First-principles data

Compound	Symmetry	System	Theory	Calculated band gap [eV]
Li2BaNb2O7	I4/mmm, No. 139	-	HSE06	3.00
PdPt4	C2/m, No. 12	-1% uniaxial strain along [010]	r²SCAN	0.00
K3BSb2	C2/c	-	WC	1.17
IrAgCu2Al4	P3m1, No. 156	+1.6% uniaxial strain along [0001]	LDA (VWN)	0.00
Ba6Se4S	C2/m	+1% biaxial strain in the (100) plane	r²SCAN	0.00
BaBiSeS	R3m, No. 160	-	HSE06	0.00
CdBAsO5	P3_121, No. 152	on the lattice of CaBAsO5	HSE12s	3.56
C28H30O2S2	P-1, No. 2	at 1 GPa	HSE06+D3(BJ)	1.32